r²SCAN run on CaCu9Cd2 (space group P4/mbm) finished: reflectance (450 nm) = 62 %, reflectance (550 nm) = 65 %, reflectance (633 nm) = 77 %, reflectance (650 nm) = 79 %
r²SCAN run on Ba2Au5Zn5 (space group Amm2) finished: shear modulus = 22.2 GPa, Young's modulus = 60.3 GPa, Poisson ratio = 0.36, density = 10.4 g/cm³, hydrostatic bulk modulus = 69.9 GPa, universal anisotropy index = 0.12